Simulation summary

At the r²SCAN level, Ti10O19 [P-1, #2] shows a modulus of elasticity in shear of 100 GPa and an E-modulus of 259 GPa.
According to r²SCAN, Ta5Al3C [P63/mcm, #193] has a modulus of elasticity in shear of 132 GPa and an E-modulus of 323 GPa.
At the r²SCAN level, LuAu3O6 [P-3m1, #164] shows a modulus of elasticity in shear of 25 GPa and an E-modulus of 64 GPa.
According to r²SCAN, FeB3 [P21/m, #11] has a modulus of elasticity in shear of 236 GPa and an E-modulus of 555 GPa.
According to r2SCAN+rVV10, AgIn3Se5 [P1, #1] has a modulus of elasticity in shear of 15 GPa and an E-modulus of 40 GPa.
At the r²SCAN level, NaY2OF5 [P3m1, #156] shows a modulus of elasticity in shear of 42 GPa and an E-modulus of 105 GPa.
At the r2SCAN+rVV10 level, KLa5C2Cl10 [P21/c] shows a modulus of elasticity in shear of 17 GPa and an E-modulus of 45 GPa.
According to r2SCAN+rVV10, MgF2 [Pnma] has a modulus of elasticity in shear of 33 GPa and an E-modulus of 80 GPa. Experimentally, MgF2 (P42/mnm) has a shear modulus of 54.5 GPa (polycrystal) and a Young's modulus of 142 GPa (293 K).
At the r²SCAN level, Li2V2Mo3S10 [Cmcm, #63] shows a modulus of elasticity in shear of 38 GPa and an E-modulus of 94 GPa.
At the r2SCAN+U+rVV10 level, LiTiV2F15 [R3c, #161] shows a modulus of elasticity in shear of 15 GPa and an E-modulus of 36 GPa.
At the r²SCAN level, Th6Pt4Sn3 [I4/mcm, #140] shows a modulus of elasticity in shear of 36 GPa and an E-modulus of 94 GPa.
At the r²SCAN level, Sc4Os3In [P4/mmm, #123] shows a modulus of elasticity in shear of 67 GPa and an E-modulus of 174 GPa.